Simulation summary

Calculations on rhodium at the iridium position (next to 6 Ga and 7 Ir) in Ir2Ga (P2/m) (1/16 substitution) with vdW-DF2 yield a mean density of states in a window of roughly ±0.4 eV centred on E_F of 0.578 states/eV per atom.